Simulation summary

LDA gives MnNi in Amm2 a magnetic moment per atom of 0.0 μ_B/atom.
PBE gives Al6 Co1 Ni5 in P2/m, monoclinic (biaxially strained by -1.6% in the (001) plane) a magnetic moment per atom of 0.0 μ_B/atom.
LDA predicts that Cu2MnSn in Cmcm (-0.75% biaxial strain in the (100) plane) has a magnetic moment per atom of 0.9 μ_B/atom. As measured, unstrained Cu2MnSn (L2_1, Fm-3m) has a saturation moment per atom of 1.03 μB.
PBE+U predicts that Li3 O12 V4 Y1 in P1, triclinic has a magnetic moment per atom of 0.1 μ_B/atom.
revPBE gives IrCo2Ni in R-3m (on the lattice of FeCo2Ni) a magnetic moment per atom of 1.1 μ_B/atom.
PBEsol predicts that Co1 Mn2 Ni1 in Pmmm, orthorhombic has a magnetic moment per atom of 0.0 μ_B/atom.
AM05 gives Ta2NbCrV2C4 in Pm a magnetic moment per atom of 0.0 μ_B/atom.
PBE+D3(BJ) gives Mo3 S4 Se4 V1 in P3m1, trigonal a magnetic moment per atom of 0.1 μ_B/atom.
r²SCAN predicts that rutile vanadium dioxide (biaxially strained by -1.6% in the (100) plane) has a magnetic moment per atom of 0.3 μ_B/atom.
WC predicts that Co5 Ge3 Ni2 Si1 in P6̄m2, hexagonal has a magnetic moment per atom of 0.2 μ_B/atom.
r²SCAN gives hexagonal cesium manganese trifluoride a magnetic moment per atom of 0.0 μ_B/atom.
WC gives Co1 Cr1 O6 Sr2 in P4/mmm, tetragonal a magnetic moment per atom of 0.3 μ_B/atom.
HSE03 predicts that manganese(II) sulfide in P6₃/mmc, hexagonal (uniaxially strained by -1.6% along [112̄0]) has a magnetic moment per atom of 0.0 μ_B/atom.
LDA gives Ca1 Mn1 O2 in C2/m, monoclinic a magnetic moment per atom of 0.0 μ_B/atom.
PBEsol predicts that Al1 Bi2 Fe1 O6 in R3̄, rhombohedral has a magnetic moment per atom of 0.5 μ_B/atom.
PBE predicts that Fe3 Mn3 Sn2 in P6̄m2, hexagonal has a magnetic moment per atom of 1.4 μ_B/atom.